First-principles data

Formula	Space group	Theory	Remark	Energy of formation [eV/atom]
FeRh2Pt3	P3m1	MACE-MPA-0 (machine-learned potential)	-	-0.1
In2Ga2SeTe3	R3m	AM05	doubtful: it includes the strain energy of another functional's geometry	-0.3
Ni2PdMoGe2	P4mm, #99	DFT (r2SCAN)	-	-0.2
YRu12B6	R-3m	r²SCAN+SOC	-	-0.2
SnZr2	Pnma, #62	PET-MAD-S 1.6 (machine-learned potential)	-	-0.5
TiRuPd2Si5	P3m1	PET-OMat-S (machine-learned potential)	-	-0.4
IrBO3	R-3c, #167	DFT-PBEsol	-	-1.5
C6H14As4O4Te2	P-1	rVV10	-	-0.1